the transition state for diffusion of H into the Si/Ti-terminated TiSi(210) surface, axes b < c < a, 1.0 H atoms/nm², between its most stable site up to 2.15 Å deep and that 2.15 to 4.3 Å deep by rev-vdW-DF2 -> height h of H above the top atoms of the bare surface -3.03 angstrom, H–Ti nearest-neighbour distance 1.71 angstrom, H–Si nearest-neighbour distance 1.74 angstrom, Bader charge on H -0.65 e
atomic H on the TiN(100) surface, 1.4 H atoms/nm², most stable site by rev-vdW-DF2 (remark: run without spin, though it may be magnetic) -> height h of H above the top atoms of the bare surface 1.82 angstrom, H–Ti nearest-neighbour distance 1.77 angstrom, Bader charge on H -0.48 e
TS for inward diffusion of H into the stepped Rh(211) surface, the weakest-bound atom of a 9.9 H atoms/nm² adlayer (7 per cell), others kept on the surface, between its most stable site within 2.15 Å below the surface and that 2.15–4.3 Å deep by rev-vdW-DF2 -> height h of H above the top atoms of the bare surface -2.49 angstrom, H–Rh nearest-neighbour distance 1.68 angstrom, distance between H and its nearest H neighbour in the adsorbed layer 4.00 angstrom, Bader charge on H -0.10 e